DFT results

Measurements on BiLiO3 (Pccn) find an optical gap of 1.8 eV (diffuse reflectance). According to PBE0@PBE, rhombohedral BiLiO₃ (R3̄c, rhombohedral) has a calculated E_g of 2.4 eV.
At the r2SCAN+D3(BJ) level, rhombohedral Zn₂AsBr (R3m, rhombohedral) shows a calculated E_g of 0.0 eV.
At the PBE0@PBE level, monoclinic SnCdSi₂O₇ (C2, monoclinic) ((001) in-plane biaxial strain of -0.75%) shows a calculated E_g of 5.1 eV.
At the GW (G0W0@PBEsol) level, trigonal Al₄Te₂SeS (P3m1, trigonal) shows a calculated E_g of 1.6 eV.
According to HSE06@PBE, hexagonal Ge₃Si₃N₈ (P6̄, hexagonal) ((0001) in-plane biaxial strain of -0.8%) has a calculated E_g of 4.9 eV.
At the DFT-PBE level, monoclinic ScAlN₂ (C2/m, monoclinic) shows a calculated E_g of 0.8 eV.
According to RPBE, tetragonal AlGa₂Sb₃ (I4̄m2, tetragonal) (remark: doubtful: the gap is so narrow that the bands may be crossed or inverted) has a calculated E_g of 0.1 eV.
At the DFT-HSE06 level, cubic MnNaH₃ (Pm3̄m, cubic) (+1.5% biaxial strain parallel to (111), zero out-of-plane strain) (remark: not the ground state) shows a calculated E_g of 2.6 eV.
According to DFT-PBEsol, FeCo2NiB2 (Fmm2) (-3% biaxial strain in the (100) plane, other dimensions held) has a calculated E_g of 0.0 eV.
As measured, unstrained SiO2 (quartz, P3121) has a band gap of 9.0 eV (approximate). At the GLLB-SC level, monoclinic SiO₂ (C2, monoclinic) ((001) in-plane biaxial strain of +2%) shows a calculated E_g of 9.9 eV.
According to DFT-PBEsol, rhombohedral FeCl₂ (R3̄m, rhombohedral) ((0001) in-plane biaxial strain of -0.75%) has a calculated E_g of 0.0 eV.
According to optB88-vdW, orthorhombic NbHfSi₂ (Immm, orthorhombic) has a calculated E_g of 0.0 eV.
According to PBE0@PBE, trigonal PtHfS₂Se₂ (P3m1, trigonal) has a calculated E_g of 1.6 eV.
At the DFT-HSE06 level, ZrGeO4 (I-4m2) shows a calculated E_g of 4.5 eV.
At the DFT (LDA) level, rhombohedral PbSiSe₃ (R3m, rhombohedral) ((0001) in-plane biaxial strain of +1.6%) shows a calculated E_g of 0.0 eV.
According to r2SCAN+rVV10, monoclinic TaCrTe₄ (P2/m, monoclinic) (spin-polarized, FM) has a calculated E_g of 0.0 eV.